Crystal & Symmetry & System & Functional & Result \\
\hline
orthorhombic lithium magnesium nitride & - & - & r2SCAN+rVV10 & net magnetic moment 0.00 μB per atom \\
ZnInPS & R3m & (11-20) surface & HSE06, as a correction to r2SCAN+rVV10 & ionisation energy by HSE06 5.63 eV; electron affinity by HSE06 at the most stable face 3.86 eV \\
AgCd$_{2}$AlS$_{4}$ (silver cadmium aluminum sulfide) & Pmn2$_{1}$, no. 31 & (120) facet & r2SCAN+rVV10 & surface energy 0.53 J/m² \\
CaRh & Pm-3m & - & DFT (r2SCAN) & shear modulus 33 GPa; Young's modulus 86 GPa \\
Bi$_{2}$O$_{7}$Te$_{2}$ & C2/m, no. 12 & - & DFT (r2SCAN) & net magnetic moment 0.00 μB per atom \\
intermetallic TiNiIr$_{2}$ & P4/mmm, no. 123 & neutral titanium vacancy & DFT (r2SCAN) & change of the net moment by a vacancy 0.00 μB \\
IrIn$_{31}$Sb$_{32}$ (iridium indium antimonide) & P$\bar{4}$3m, no. 215 & - & r2SCAN+rVV10 & density 5.77 g/cm³; energy above competing phases 39 meV/atom; cohesive energy 2.97 eV/atom; states at Fermi level 0.09 per eV per atom \\
LuAM (Lu$_{4}$Al$_{2}$O$_{9}$) & P2$_{1}$/c, no. 14 & (11$\bar{1}$) facet & DFT (r2SCAN) & surface energy 1.43 J/m² \\